melt-quenched amorphous InGaZnO₄ (quench rate 270 K/ps), O atom (bonded to 2 In and 2 Ga; 3.58 Å from the defect) at interstitial H (charge +1; as a hydroxyl; nearest metals Zn at 2.3 Å, In at 2.6 Å, Ga at 2.6 Å, Zn at 2.7 Å and In at 3.0 Å); r2SCAN (remark: such values missed their lab check; a learned potential made the glass); quadrupole coupling C_Q of ¹⁷O: 4.48 MHz; field-gradient asymmetry η: 0.51